First-principles data

r²SCAN run on cubic CuHf2Re (Fm-3m) finished: magnetic moment = 0.00 μB/atom